## Cu2Si in P-62m, neutral Si vacancy (site 2 of 2), 27-atom cell, Si-rich
HSE06 results
remark: doubtful: it includes the strain energy of another functional's geometry
formation energy: -0.5 eV